crystal	symmetry	case	method	remark	result
(10-10)-oriented wurtzite MgS surface	P6<sub>3</sub>mc	t<sub>film</sub> = 10.5 Å	DFT (PBEsol)	-	ionization energy 6.44 eV
CoCu	P-6m2	-	DFT (PBE)	-	total magnetic moment per atom 0.79 μ_B/atom
α-Zr	-	-	DFT (PBEsol)	-	D(E) averaged from about 0.2 eV below to about 0.2 eV above E<sub>F</sub> 1.009 states/eV per atom; average v<sub>F</sub> 3.397 10⁵ m/s
InBi	P4/nmm	(100) surface, 7.3 Å film	RPBE	doubtful	D(E) averaged from about 0.2 eV below to about 0.2 eV above E<sub>F</sub> 0.597 states/eV per atom